{"formula": "ZrPd14Au", "sg": "P4/mmm", "case": "neutral C interstitial, 32-atom cell, from the pure elements", "xc": "PET-OMat-S (machine-learned potential)", "formation energy [eV]": 0.5}
{"formula": "Pd5Ag", "sg": "P4/mmm", "case": "neutral O interstitial, 54-atom cell, Pd-rich", "xc": "r2SCAN", "formation energy [eV]": 0.9}
{"formula": "Ga3AlN3P", "sg": "P3m1", "case": "neutral Ga vacancy (site 4 of 6), 48-atom cell, from the pure elements", "xc": "r2SCAN+D4", "formation energy [eV]": 6.0}
{"formula": "MnN4H8Cl2", "sg": "C2/m", "case": "neutral Cl vacancy, 45-atom cell, from the pure elements", "xc": "rSCAN", "remark": "doubtful: it includes the strain energy of another functional's geometry", "formation energy [eV]": 4.4}
{"formula": "Fr2HgF6", "sg": "Fm-3m", "case": "neutral Fr vacancy, 36-atom cell, from the pure elements", "xc": "MS-PBEl", "remark": "doubtful: it includes the strain energy of another functional's geometry", "formation energy [eV]": 5.9}
{"formula": "AgCrTiS4", "sg": "I212121", "case": "neutral Ag vacancy, 28-atom cell, from the pure elements", "xc": "LDA", "remark": "doubtful: it includes the strain energy of another functional's geometry", "formation energy [eV]": 0.8}
{"formula": "La2PdNi3Ga4", "sg": "P-4m2", "case": "neutral Ga vacancy (site 2 of 3), 30-atom cell, from the pure elements", "xc": "MACE-MPA-0 (machine-learned potential)", "formation energy [eV]": 2.0}
{"formula": "sodium hexafluorobismuthate", "sg": "R-3", "case": "neutral interstitial F, 32-atom cell, from the pure elements", "xc": "HSE06", "remark": "doubtful: it includes the strain energy of another functional's geometry", "formation energy [eV]": 1.3}
{"formula": "Cu3SiTe4", "sg": "I-42m", "case": "neutral Si vacancy, 32-atom cell, from the pure elements", "xc": "r2SCAN+SOC", "remark": "doubtful: it includes the strain energy of another functional's geometry", "formation energy [eV]": 1.7}
{"formula": "Nb10Mo", "sg": "C2/m", "case": "neutral O interstitial, 33-atom cell, Nb-rich", "xc": "MS0", "remark": "doubtful: it includes the strain energy of another functional's geometry", "formation energy [eV]": -3.7}
{"formula": "Ti8C4O3", "sg": "C2/m", "case": "neutral interstitial C, 30-atom cell, from the pure elements", "xc": "mBEEF", "remark": "doubtful: it includes the strain energy of another functional's geometry", "formation energy [eV]": -1.9}
{"formula": "BeZnTe2", "sg": "P3m1", "case": "neutral Te-on-Zn antisite, 36-atom cell, from the pure elements", "xc": "HSE06", "formation energy [eV]": 3.5}
{"formula": "SrLaPSe", "sg": "R3m", "case": "neutral P vacancy, 28-atom cell, from the pure elements", "xc": "LDA", "remark": "doubtful: it includes the strain energy of another functional's geometry", "formation energy [eV]": 3.2}
{"formula": "MgZn7O8", "sg": "C2", "case": "neutral O vacancy (site 4 of 4), 32-atom cell, from the pure elements", "xc": "MACE-MPA-0+D3(BJ) (machine-learned potential)", "formation energy [eV]": 4.8}
{"formula": "Zr3In", "sg": "P63/mmc", "case": "neutral Zr-on-In antisite (site 1 of 2), 32-atom cell, Zr-rich", "xc": "HSE06", "remark": "doubtful: it includes the strain energy of another functional's geometry", "formation energy [eV]": 0.5}
{"formula": "HfTiSnS6", "case": "neutral Ti vacancy in a sheet, 36-atom cell, from the pure elements", "xc": "r2SCAN", "remark": "doubtful: it includes the strain energy of another functional's geometry", "formation energy [eV]": 6.6}
{"formula": "Mg2CdZnO4", "sg": "Pm", "case": "neutral Mg antisite on the Cd site (site 2 of 2), 32-atom cell, from the pure elements", "xc": "HSE06", "remark": "doubtful: it includes the strain energy of another functional's geometry", "formation energy [eV]": -3.5}
{"formula": "Mn7P4", "sg": "P-6m2", "case": "neutral Mn vacancy (11-fold site), 33-atom cell, P-rich", "xc": "PBEsol", "formation energy [eV]": 1.0}
{"formula": "Sr2Zn3Al4Si", "sg": "P-4m2", "case": "neutral Al vacancy (site 1 of 3), 30-atom cell, from the pure elements", "xc": "HSE06", "remark": "doubtful: it includes the strain energy of another functional's geometry", "formation energy [eV]": 1.7}
{"formula": "TaMo3", "sg": "P4/mmm", "case": "neutral Mo vacancy (site 3 of 4), 32-atom cell, Mo-rich", "xc": "r2SCAN+SOC", "formation energy [eV]": 4.2}
{"formula": "In4Ga2P3Sb3", "sg": "C2", "case": "neutral P antisite on the In site (site 2 of 2), 24-atom cell, from the pure elements", "xc": "PBEsol", "remark": "doubtful: it relaxed to a cell whose proportions differ from the given one's by over 8%", "formation energy [eV]": 1.8}
{"formula": "Mg5ZnO6", "sg": "P4/mmm", "case": "neutral Zn antisite on the Mg site (site 1 of 3), 48-atom cell, from the pure elements", "xc": "PET-OMAD-S (machine-learned potential)", "formation energy [eV]": 2.8}
{"formula": "AlBN2", "sg": "P-4m2", "case": "neutral N vacancy (next to 4 B), 32-atom cell, from the pure elements", "xc": "PBEsol", "formation energy [eV]": 6.1}
{"formula": "Sr2AuGe3", "sg": "Fmmm", "case": "neutral Au vacancy, 24-atom cell, from the pure elements", "xc": "optB88-vdW", "remark": "doubtful: it includes the strain energy of another functional's geometry", "formation energy [eV]": 1.1}
{"formula": "Al5P2Sb3", "sg": "R3m", "case": "neutral P vacancy (site 2 of 2), 70-atom cell, from the pure elements", "xc": "r2SCAN", "remark": "doubtful", "formation energy [eV]": 4.1}
{"formula": "Al2BAs3", "sg": "Imm2", "case": "neutral B vacancy, 30-atom cell, from the pure elements", "xc": "HSE06", "remark": "doubtful: it includes the strain energy of another functional's geometry", "formation energy [eV]": 2.4}
{"formula": "Co5Ga3Sn2", "sg": "P21/m", "case": "neutral Sn vacancy (8-fold site), 40-atom cell, from the pure elements", "xc": "r2SCAN", "remark": "doubtful: the cells may be in different spin or electronic states, so their differences needn't come from the stated change", "formation energy [eV]": 0.2}
{"formula": "MnFe2CoNi8", "sg": "P4/mmm", "case": "neutral Fe vacancy, 48-atom cell, from the pure elements", "xc": "PBEsol", "formation energy [eV]": 2.0}
{"formula": "WSn3S5Se3", "sg": "Cm", "case": "neutral S vacancy (site 3 of 3), 24-atom cell, from the pure elements", "xc": "HSE06", "remark": "doubtful: it includes the strain energy of another functional's geometry", "formation energy [eV]": -0.9}
{"formula": "La7YCo3", "sg": "P3", "case": "neutral Co vacancy, 33-atom cell, from the pure elements", "xc": "HSE06", "remark": "doubtful: it includes the strain energy of another functional's geometry", "formation energy [eV]": -0.6}
{"formula": "SnSi2Ge3", "sg": "P-4m2", "case": "neutral Si vacancy (site 2 of 2), 24-atom cell, from the pure elements", "xc": "rMS-RPBEl", "remark": "doubtful: it includes the strain energy of another functional's geometry", "formation energy [eV]": 1.4}
{"formula": "Au2InSn3", "sg": "P-6m2", "case": "neutral Au vacancy (next to 2 Au and 6 Sn), 36-atom cell, from the pure elements", "xc": "PBEsol", "formation energy [eV]": 0.6}